DFT results

Task: estimate the LDA result for MgSiN2 (P-6m2).
Answer: mean atomic volume 12.5 Å^3/atom

Task: estimate the PBE result for La2GeSiO7 (Cm).
Answer: a-axis length 7.381 Å, lattice constant b 9.642 Å, c-axis length 4.928 Å, mass density 4.739 g/cm^3, average nearest-neighbor distance ⟨dNN⟩ 1.826 Å and angle between the a and c axes of the conventional cell 101.4 degrees

Q: What does WC give for trigonal HfTiN2 (P-3m1, trigonal)?
A: The DOS within ~0.2 eV of EF is 0.425 states/eV per atom and the average Fermi velocity is 4.047 10⁵ m/s.

Q: What does PW91 give for trigonal Sc2InGaS6 (P-3m1, trigonal)?
A: The electron band mass is 0.13 m₀.

Q: What does rSCAN give for orthorhombic SnSi2O6 (C222, orthorhombic)?
A: The electron band mass is 0.61 m₀.

Q: What does PET-MAD-S 1.6 (machine-learned potential) give for rhombohedral SnGe5N8 (R-3m, rhombohedral) (under an applied pressure of 2 GPa)?
A: The mean atomic volume is 10.4 Å^3/atom.

Task: estimate the PBE+U result for monoclinic Li5Cu2Ni5O12 (C2, monoclinic).
Answer: mean atomic volume 9.0 Å^3/atom

Task: estimate the SevenNet-l3i5 (machine-learned potential) result for Pb2ZrTiO6 (I4mm).
Answer: mean atomic volume 14.2 Å^3/atom

Task: estimate the PBEsol result for orthorhombic SrYIr4C4 (F222, orthorhombic) (under an applied pressure of 8 GPa).
Answer: DOS within ~0.2 eV of EF 0.389 states/eV per atom

Q: What does SevenNet-0 (machine-learned potential) give for orthorhombic Ba2TiRuO6 (Pmm2, orthorhombic)?
A: The formation enthalpy is -2.46 eV per atom.

Task: estimate the PBEsol result for Heusler MnPd2Ge (Fm-3m) (+3% biaxial strain in the (001) plane, other dimensions held).
Answer: calculated bandgap 0.00 eV

Task: estimate the PBEsol result for trigonal HgZn3S3Se (P3m1, trigonal) (+1% uniaxial strain parallel to [1-100]).
Answer: mean strain normal to the load axis -0.308 %